Formula; System; Functional; Remark; Result
Bi₂Se₃ monolayer on a polar α-In₂Se₃ monolayer; 1×1-on-1×1 interface, polar layer strained to the common lattice, its dipole toward Bi₂Se₃ relative to its dipole pointing away; HSE06 on r²SCAN+rVV10 geometries; not checked against measurements; "conduction-band offset shift Δ[E_c(Bi₂Se₃) − E_c(polar layer)] -1.419 eV; change in the average electrostatic potential at the Bi₂Se₃ atoms relative to that at the polar-layer atoms 1.269 V"
MoS₂ monolayer on a polar α-In₂Se₃ monolayer; √7×√7 on 2×2 cells, rotated by 19°, the polar layer strained to fit, as the polar layer's dipole switches from away from MoS2 to toward it; rev-vdW-DF2 with spin-orbit coupling; not checked against measurements; "conduction-band offset shift Δ[E_c(MoS₂) − E_c(polar layer)] -0.963 eV; change in the average electrostatic potential at the MoS₂ atoms relative to that at the polar-layer atoms 0.967 V"
single-layer MoSe₂ stacked on polar single-layer In₂S₃ with the α-In₂Se₃ structure; 2×2 on √3×√3 cells, rotated by 30°, the polar layer strained to fit, as the polar layer's dipole switches from away from MoSe2 to toward it; rev-vdW-DF2 with spin-orbit coupling; "not checked against measurements; rough, as the gap is nearly or fully closed"; "conduction-band offset shift Δ[E_c(MoSe₂) − E_c(polar layer)] -1.126 eV; change in the average electrostatic potential at the MoSe₂ atoms relative to that at the polar-layer atoms 1.145 V"
GaS monolayer on a polar α-In₂Se₃ monolayer; 2×2 on √3×√3 cells, rotated by 30°, the polar layer strained to fit, as the polar layer's dipole switches from away from GaS to toward it; rev-vdW-DF2 with spin-orbit coupling; not checked against measurements; "conduction-band offset shift Δ[E_c(GaS) − E_c(polar layer)] -1.014 eV; change in the average electrostatic potential at the GaS atoms relative to that at the polar-layer atoms 1.017 V"
single PtS₂ sheet placed on a single polar sheet of CuInP₂S₆; √3×√3 on 1×1 cells, rotated by 30°, the polar layer strained to fit, as the polar layer's dipole switches from away from PtS2 to toward it; rev-vdW-DF2 with spin-orbit coupling; not checked against measurements; "conduction-band offset shift Δ[E_c(PtS₂) − E_c(polar layer)] -0.899 eV; change in the average electrostatic potential at the PtS₂ atoms relative to that at the polar-layer atoms 0.721 V"